Ba$_4$PdO$_6$ (R-3c, no. 167) by DFT (PBEsol) => calculated direct gap E$_g$,dir 1.215 eV
calcite-type GaBO$_3$ (R-3c, no. 167) by PBE0@PBE => calculated direct gap E$_g$,dir 6.333 eV
Cs2ClBr (P4mm), -1.5% biaxial strain in the (001) plane by DFT (PBEsol) => calculated direct gap E$_g$,dir 4.279 eV
HfO$_2$ (P4$_2$/nmc, no. 137) by GW (G₀W₀@LDA) => calculated direct gap E$_g$,dir 6.528 eV; vs experimental value: HfO2 (phase not stated): smallest direct gap 5.9 eV
ReO3-type WO$_3$, under biaxial strain of -1.5% in the (001) plane by rSCAN => calculated direct gap E$_g$,dir 1.639 eV; vs experimental value: unstrained WO3 (P21/c): smallest direct gap 3.5 eV (direct optical gap, photoelectrochemical)
cubic BaTiO$_3$, sheared by +3.38% between the [001] and [110] axes by DFT (PBEsol) => calculated direct gap E$_g$,dir 1.691 eV; vs experimental value: unstrained BaTiO3 (Pm-3m): band gap 3.41 eV (thermal gap from high-temperature equilibrium conductivity (above 600 C), conductivity minimum vs PO2)
ordered Hf$_{0.25}$Zr$_{0.75}$O$_2$ (Pmmm, no. 47), fixed HfTi$_3$O$_8$ cell by LAK => calculated direct gap E$_g$,dir 4.684 eV
In2GaAlO6 (P-6m2), +4.5% shear strain between [0001] and [11-20] by HSE06@PBE => calculated direct gap E$_g$,dir 3.418 eV